Relaxed structures from a DFT study of Ge on B's site at the B core of the 90° Shockley partial in BAs (F-43m)

They can include metastable forms and reference structures, such as a clean host or a free molecule. Learned potentials proposed many of the starting structures, and made any amorphous part.

The defect in the dipole's cell (As288B287Ge, charge +1), relaxed in r2SCAN:
576
Lattice="16.5858 -16.6472 0.0114 18.557 16.6472 -0.0169 0 0 13.5337" pbc="T T T"
As 17.323 -14.204 0.022
B 19.234 -13.493 0.021
As 13.286 -11.443 0.017
As 19.15 -11.422 0.016
B 15.238 -10.738 0.018
B 21.066 -10.701 0.01
As 9.282 -8.681 0.017
As 15.204 -8.657 0.014
As 21.039 -8.648 0.009
B 17.162 -7.966 0.013
As 17.182 -5.89 0.013
As 22.987 -5.913 0.004
B 24.933 -5.259 0.02
B 7.245 -5.194 0.01
B 13.267 -5.18 0.009
B 19.145 -5.202 0.01
As 24.966 -3.208 0.031
As 13.353 -3.095 0.01
As 19.229 -3.128 0.01
B 3.209 -2.429 0.022
B 15.367 -2.416 0.011
B 21.2 -2.448 0.001
As 15.596 -0.342 0.023
B 0.977 0.355 0.031
B 6.678 0.389 0.038
B 17.575 0.353 0.005
As 17.8 2.425 0.01
As 29.997 2.376 0.016
As 6.475 2.49 -0.004
As 12.096 2.579 0.013
B 25.825 3.014 0.036
B 19.788 3.119 0.007
B 31.937 3.128 0.01
B 14.027 3.196 0.009
As 25.849 5.132 0.016
As 14.089 5.241 0.009
As 19.891 5.193 0.007
B 27.84 5.844 0.005
B 16.029 5.91 0.006
B 21.872 5.873 0.009
As 10.251 7.981 -0.007
As 16.056 7.968 0.006
As 21.902 7.957 0.006
B 12.191 8.639 0.015
B 23.87 8.646 0.01
B 17.996 8.662 0.003
As 12.182 10.677 0.032
As 17.975 10.732 0.001
As 23.849 10.739 0.002
B 14.104 11.374 -0.004
B 19.912 11.432 0.001
As 19.833 13.508 0
B 15.94 14.179 -0.007
B 26.907 -2.583 0.109
As 2.977 -0.339 0.06
B 11.853 0.565 0.196
As 27.214 -0.588 0.411
Ge 9.948 0.493 0.98
As 29.489 -0.556 1.544
As 10.302 -3.008 1.597
As 9.277 2.707 1.576
B 7.356 5.976 1.645
As 14.406 -14.214 1.71
B 16.332 -13.5 1.713
As 16.236 -11.428 1.708
As 22.036 -11.394 1.693
B 12.256 -10.784 1.707
B 18.171 -10.73 1.706
As 12.238 -8.674 1.7
As 18.137 -8.659 1.703
As 23.929 -8.642 1.679
B 8.29 -7.969 1.71
B 14.213 -7.971 1.707
B 20.079 -7.961 1.701
B 25.874 -8.002 1.696
As 25.874 -5.974 1.706
As 14.233 -5.878 1.707
As 20.097 -5.897 1.701
As 8.287 -5.845 1.699
B 16.216 -5.195 1.706
B 22.046 -5.217 1.697
B 10.279 -5.13 1.65
As 22.115 -3.151 1.699
As 4.238 -3.107 1.717
As 16.303 -3.116 1.71
B 29.701 -2.582 1.696
B 24.066 -2.491 1.715
B 6.198 -2.373 1.731
B 12.402 -2.359 1.685
B 18.292 -2.426 1.701
As 18.494 -0.353 1.693
As 24.24 -0.408 1.683
B 20.493 0.343 1.668
B 33.227 0.347 1.683
B 14.74 0.368 1.739
As 14.913 2.446 1.707
As 20.749 2.412 1.691
As 3.634 2.455 1.705
B 28.871 2.982 1.704
B 16.873 3.13 1.704
B 22.783 3.076 1.693
B 5.511 3.195 1.687
B 11.192 3.318 1.687
As 28.828 5.119 1.695
As 16.97 5.201 1.699
As 22.859 5.166 1.697
As 11.216 5.325 1.693
B 24.86 5.832 1.717
B 13.152 5.945 1.699
B 18.93 5.893 1.698
As 13.163 7.979 1.706
As 18.966 7.968 1.697
As 24.876 7.951 1.703
B 15.093 8.66 1.698
B 20.924 8.661 1.696
As 15.073 10.713 1.698
As 20.907 10.744 1.695
B 16.993 11.419 1.693
B 22.861 11.452 1.696
As 16.918 13.486 1.686
B 18.827 14.2 1.69
As 18.611 16.29 1.696
B 27.804 -5.32 1.755
As 27.8 -3.293 1.799
As 12.791 -0.296 1.782
B 3.958 0.376 1.762
As 26.739 2.314 1.776
As 6.03 -0.273 1.857
B 26.196 0.284 1.939
As 9.867 -0.33 3.244
B 9.401 -2.364 3.332
As 32.275 -0.384 3.342
B 23.308 0.306 3.345
B 30.234 0.31 3.316
B 8.318 3.328 3.302
As 8.319 5.338 3.332
As 17.329 -14.204 3.403
B 19.238 -13.49 3.406
As 13.281 -11.45 3.397
As 19.149 -11.424 3.397
B 15.236 -10.744 3.397
B 21.068 -10.718 3.392
As 9.279 -8.686 3.4
As 15.204 -8.662 3.396
As 21.037 -8.663 3.39
B 11.25 -7.958 3.387
B 17.162 -7.97 3.395
B 22.967 -7.977 3.379
As 17.183 -5.894 3.395
As 22.972 -5.939 3.387
As 11.259 -5.839 3.373
B 24.914 -5.317 3.392
B 13.256 -5.165 3.4
B 19.144 -5.203 3.392
B 7.305 -5.122 3.402
As 24.93 -3.298 3.398
As 30.64 -3.208 3.408
As 13.32 -3.07 3.413
As 19.228 -3.131 3.391
As 7.288 -2.989 3.401
B 3.194 -2.434 3.4
B 15.353 -2.408 3.407
B 21.191 -2.444 3.387
As 21.357 -0.369 3.372
As 2.966 -0.341 3.41
B 0.99 0.357 3.388
B 17.586 0.354 3.413
As 17.807 2.427 3.395
As 23.717 2.364 3.414
As 29.965 2.384 3.376
As 12.027 2.484 3.381
As 6.456 2.563 3.401
B 13.981 3.143 3.393
B 19.797 3.118 3.387
B 31.924 3.117 3.377
As 25.843 5.126 3.435
As 14.066 5.211 3.391
As 19.897 5.196 3.387
B 27.839 5.836 3.396
B 16.016 5.891 3.39
B 21.881 5.878 3.388
B 10.252 5.975 3.38
As 10.253 8 3.389
As 16.048 7.956 3.388
As 21.913 7.97 3.386
B 12.196 8.641 3.403
B 17.989 8.655 3.388
B 23.889 8.669 3.391
As 12.189 10.672 3.422
As 17.971 10.726 3.385
As 23.882 10.78 3.385
B 14.102 11.384 3.396
B 19.906 11.426 3.384
As 19.825 13.501 3.379
B 15.937 14.181 3.376
B 26.827 -2.595 3.507
As 15.585 -0.336 3.45
B 11.823 0.39 3.458
B 25.815 3.007 3.478
B 6.928 0.569 3.697
As 26.516 -0.592 3.811
B 8.553 0.573 4.462
As 24.229 -0.564 4.929
As 9.186 2.536 4.945
B 33.217 0.346 5.044
B 7.361 5.974 5.045
As 14.391 -14.218 5.088
B 16.323 -13.507 5.093
As 16.23 -11.433 5.091
As 22.032 -11.383 5.093
B 12.281 -10.752 5.088
B 18.167 -10.735 5.089
As 12.253 -8.657 5.08
As 18.132 -8.665 5.087
As 23.931 -8.639 5.073
B 8.288 -7.974 5.093
B 14.222 -7.963 5.086
B 20.073 -7.97 5.082
B 25.872 -7.984 5.09
As 25.874 -5.954 5.098
As 8.288 -5.854 5.091
As 14.241 -5.877 5.085
As 20.088 -5.911 5.083
B 27.809 -5.305 5.125
B 10.279 -5.15 5.08
B 16.222 -5.196 5.086
B 22.031 -5.24 5.078
As 22.084 -3.191 5.079
As 4.218 -3.124 5.085
As 16.313 -3.12 5.089
As 10.301 -3.044 5.069
B 24.024 -2.578 5.075
B 29.66 -2.506 5.087
B 6.152 -2.371 5.085
B 12.349 -2.357 5.126
B 18.3 -2.425 5.084
As 18.508 -0.352 5.096
As 29.478 -0.412 5.055
B 20.484 0.348 5.074
B 3.838 0.373 5.115
As 14.893 2.441 5.094
As 20.736 2.419 5.084
As 3.628 2.462 5.088
B 16.865 3.124 5.084
B 22.753 3.098 5.085
B 28.953 3.086 5.096
B 5.511 3.219 5.095
B 11.128 3.183 5.066
As 11.177 5.242 5.067
As 16.966 5.198 5.082
As 22.849 5.18 5.085
As 28.879 5.173 5.083
B 13.122 5.903 5.083
B 18.93 5.888 5.08
B 24.846 5.855 5.101
As 13.148 7.952 5.089
As 18.965 7.963 5.078
As 24.871 7.961 5.087
B 15.085 8.639 5.08
B 20.922 8.655 5.079
As 15.073 10.693 5.078
As 20.903 10.737 5.075
B 16.991 11.416 5.075
B 22.854 11.441 5.076
As 16.921 13.489 5.07
B 18.833 14.2 5.071
As 18.625 16.292 5.056
As 27.798 -3.274 5.16
As 5.792 -0.287 5.168
B 14.605 0.372 5.151
As 26.987 2.347 5.165
As 12.535 -0.265 5.254
B 27.529 0.306 5.326
As 8.657 -0.267 6.441
B 9.131 -2.336 6.673
As 21.439 -0.378 6.73
As 32.351 -0.377 6.746
B 23.488 0.306 6.701
B 30.411 0.305 6.715
As 23.757 2.373 6.746
B 8.339 3.262 6.673
As 8.319 5.29 6.723
As 17.322 -14.204 6.787
B 19.232 -13.493 6.788
As 13.286 -11.443 6.783
As 19.148 -11.422 6.782
B 15.238 -10.739 6.784
B 21.064 -10.698 6.778
As 9.282 -8.683 6.786
As 15.204 -8.658 6.78
As 21.038 -8.646 6.776
B 11.258 -7.973 6.773
B 17.162 -7.967 6.779
B 22.974 -7.957 6.765
As 11.277 -5.87 6.759
As 17.183 -5.891 6.78
As 22.986 -5.911 6.773
B 24.933 -5.259 6.788
B 7.254 -5.175 6.779
B 13.268 -5.182 6.778
B 19.146 -5.203 6.776
As 24.966 -3.208 6.798
As 30.641 -3.225 6.762
As 7.183 -3.083 6.772
As 13.352 -3.095 6.781
As 19.231 -3.129 6.777
B 3.208 -2.429 6.789
B 15.365 -2.416 6.779
B 21.201 -2.447 6.768
As 2.977 -0.339 6.824
As 15.591 -0.342 6.795
B 0.977 0.355 6.794
B 6.722 0.397 6.846
B 17.573 0.353 6.774
As 17.799 2.425 6.777
As 29.996 2.376 6.782
As 6.483 2.493 6.775
As 12.068 2.556 6.793
B 25.825 3.014 6.803
B 19.787 3.119 6.774
B 31.936 3.127 6.776
B 14.005 3.18 6.777
As 25.849 5.132 6.784
As 14.078 5.229 6.777
As 19.891 5.194 6.774
B 27.84 5.843 6.772
B 10.247 5.949 6.755
B 16.022 5.904 6.773
B 21.873 5.875 6.776
As 10.251 7.98 6.762
As 16.053 7.964 6.773
As 21.905 7.96 6.774
B 12.19 8.638 6.783
B 17.993 8.66 6.77
B 23.874 8.652 6.778
As 12.182 10.677 6.799
As 17.974 10.73 6.768
As 23.856 10.748 6.771
B 14.103 11.373 6.763
B 19.911 11.431 6.767
As 19.832 13.507 6.766
B 15.939 14.179 6.758
B 26.907 -2.583 6.876
B 11.613 0.572 7.06
As 27.214 -0.588 7.178
B 9.958 0.565 7.758
As 29.49 -0.556 8.311
As 9.328 2.543 8.299
As 23.93 -8.645 8.447
B 10.282 -5.133 8.418
As 10.306 -3.015 8.358
B 12.391 -2.355 8.45
As 24.241 -0.408 8.45
B 20.495 0.343 8.434
B 33.223 0.347 8.447
B 5.505 3.204 8.45
B 7.358 5.971 8.412
As 14.404 -14.214 8.476
B 16.329 -13.5 8.478
As 16.234 -11.428 8.474
As 22.034 -11.39 8.458
B 12.257 -10.787 8.475
B 18.169 -10.729 8.472
As 12.239 -8.678 8.468
As 18.136 -8.658 8.47
B 8.29 -7.967 8.477
B 14.214 -7.973 8.474
B 20.077 -7.96 8.468
B 25.874 -8.002 8.464
As 25.874 -5.974 8.473
As 14.235 -5.88 8.474
As 20.096 -5.897 8.468
As 8.289 -5.842 8.465
B 27.804 -5.32 8.522
B 16.218 -5.197 8.473
B 22.045 -5.214 8.465
As 4.234 -3.106 8.483
As 16.304 -3.118 8.475
As 22.115 -3.15 8.466
B 29.701 -2.582 8.463
B 24.067 -2.491 8.482
B 6.188 -2.366 8.495
B 18.293 -2.427 8.468
As 18.498 -0.353 8.457
As 12.739 -0.283 8.529
B 3.94 0.377 8.527
B 14.707 0.367 8.492
As 26.74 2.313 8.543
As 14.906 2.442 8.47
As 20.749 2.412 8.457
As 3.63 2.458 8.47
B 28.871 2.981 8.471
B 16.868 3.128 8.469
B 22.784 3.076 8.459
B 11.178 3.309 8.452
As 28.828 5.117 8.463
As 16.967 5.199 8.465
As 22.86 5.167 8.464
As 11.205 5.312 8.461
B 24.86 5.832 8.484
B 13.143 5.937 8.466
B 18.929 5.892 8.464
As 13.159 7.973 8.473
As 18.965 7.967 8.463
As 24.877 7.952 8.47
B 15.089 8.657 8.465
B 20.923 8.661 8.463
As 15.071 10.711 8.464
As 20.906 10.744 8.461
B 16.991 11.418 8.459
B 22.859 11.454 8.462
As 16.915 13.485 8.452
B 18.823 14.199 8.455
As 18.605 16.29 8.458
As 27.8 -3.293 8.566
As 5.998 -0.267 8.62
B 26.196 0.284 8.706
As 9.855 -0.243 9.773
B 8.341 3.281 10.018
B 22.966 -7.975 10.143
As 11.261 -5.843 10.135
B 9.404 -2.305 10.054
As 21.358 -0.369 10.139
As 32.275 -0.384 10.109
B 23.309 0.306 10.112
B 30.234 0.309 10.083
As 29.965 2.383 10.144
As 12.032 2.485 10.136
B 31.924 3.116 10.144
As 8.327 5.304 10.081
B 10.248 5.97 10.144
B 19.904 11.425 10.15
As 19.82 13.499 10.145
B 15.937 14.18 10.143
As 17.324 -14.203 10.168
B 19.232 -13.487 10.169
As 13.281 -11.451 10.165
As 19.146 -11.422 10.163
B 15.235 -10.744 10.165
B 21.065 -10.716 10.156
As 9.28 -8.686 10.165
As 15.204 -8.663 10.163
As 21.035 -8.661 10.156
B 11.252 -7.96 10.153
B 17.162 -7.97 10.162
As 17.184 -5.894 10.162
As 22.972 -5.938 10.153
B 24.914 -5.316 10.159
B 13.257 -5.166 10.164
B 19.144 -5.203 10.159
B 7.305 -5.113 10.165
As 24.93 -3.298 10.165
As 30.64 -3.209 10.174
As 13.32 -3.072 10.17
As 19.228 -3.131 10.158
As 7.289 -2.975 10.157
B 3.184 -2.434 10.163
B 15.352 -2.409 10.17
B 21.191 -2.444 10.154
As 2.943 -0.342 10.169
As 15.584 -0.336 10.196
B 0.976 0.357 10.151
B 11.796 0.404 10.201
B 17.585 0.354 10.171
As 17.807 2.426 10.158
As 23.717 2.364 10.181
As 6.454 2.569 10.15
B 25.815 3.007 10.244
B 13.982 3.145 10.158
B 19.797 3.117 10.152
As 25.844 5.126 10.201
As 14.066 5.21 10.156
As 19.897 5.196 10.153
B 27.839 5.836 10.163
B 16.015 5.892 10.156
B 21.881 5.878 10.154
As 10.251 7.995 10.156
As 16.047 7.955 10.154
As 21.914 7.97 10.152
B 12.194 8.638 10.169
B 17.988 8.654 10.154
B 23.889 8.671 10.157
As 12.188 10.67 10.189
As 17.969 10.725 10.151
As 23.883 10.782 10.15
B 14.101 11.383 10.163
B 26.827 -2.595 10.274
B 6.876 0.567 10.413
As 26.516 -0.592 10.578
B 8.524 0.559 11.073
As 24.229 -0.564 11.697
As 9.18 2.514 11.696
As 12.253 -8.657 11.847
As 23.932 -8.642 11.83
B 20.072 -7.971 11.85
B 22.031 -5.24 11.845
B 10.278 -5.139 11.831
As 22.084 -3.191 11.846
As 4.208 -3.128 11.847
As 10.3 -3.024 11.797
B 24.024 -2.577 11.841
B 6.138 -2.374 11.841
As 29.479 -0.412 11.822
B 20.482 0.349 11.839
B 33.216 0.346 11.813
As 3.622 2.466 11.849
B 16.87 3.125 11.849
B 5.508 3.219 11.85
B 11.127 3.174 11.821
As 11.174 5.237 11.83
As 16.968 5.199 11.847
B 13.122 5.901 11.848
B 18.931 5.888 11.846
B 7.361 5.968 11.789
As 18.964 7.963 11.845
B 15.085 8.638 11.846
B 20.922 8.654 11.845
As 15.073 10.693 11.845
As 20.9 10.735 11.84
B 16.991 11.416 11.842
B 22.85 11.438 11.84
As 16.92 13.488 11.837
B 18.832 14.2 11.838
As 18.623 16.291 11.825
As 14.39 -14.218 11.856
B 16.322 -13.507 11.86
As 16.23 -11.433 11.858
As 22.03 -11.383 11.855
B 12.281 -10.751 11.856
B 18.167 -10.735 11.857
As 18.132 -8.664 11.855
B 8.288 -7.972 11.857
B 14.222 -7.962 11.853
B 25.872 -7.985 11.854
As 25.873 -5.955 11.864
As 8.288 -5.852 11.851
As 14.241 -5.876 11.851
As 20.087 -5.911 11.851
B 27.808 -5.305 11.891
B 16.222 -5.195 11.853
As 27.798 -3.274 11.927
As 16.313 -3.119 11.854
B 29.661 -2.507 11.854
B 12.355 -2.358 11.885
B 18.299 -2.425 11.851
As 18.505 -0.351 11.858
As 5.738 -0.284 11.9
B 3.803 0.377 11.87
B 14.627 0.371 11.894
As 26.987 2.347 11.932
As 14.9 2.445 11.854
As 20.736 2.419 11.85
B 22.752 3.098 11.851
B 28.953 3.086 11.863
As 22.849 5.18 11.851
As 28.879 5.173 11.85
B 24.846 5.855 11.868
As 13.147 7.951 11.855
As 24.871 7.961 11.853
As 12.579 -0.274 11.956
B 27.53 0.306 12.094
As 8.509 -0.388 12.963
B 9.108 -2.388 13.405
B 8.32 3.283 13.416
B 11.256 -7.967 13.537
B 22.975 -7.96 13.527
As 11.274 -5.859 13.519
As 30.641 -3.225 13.529
As 7.162 -3.113 13.533
As 21.436 -0.378 13.496
As 32.353 -0.377 13.515
B 23.486 0.306 13.468
B 30.411 0.305 13.483
As 23.756 2.373 13.512
As 8.309 5.308 13.474
B 10.247 5.949 13.518
